Au₇NiCa₄ (Pm)
functional: r2SCAN meta-GGA
bulk modulus B_0: 76 GPa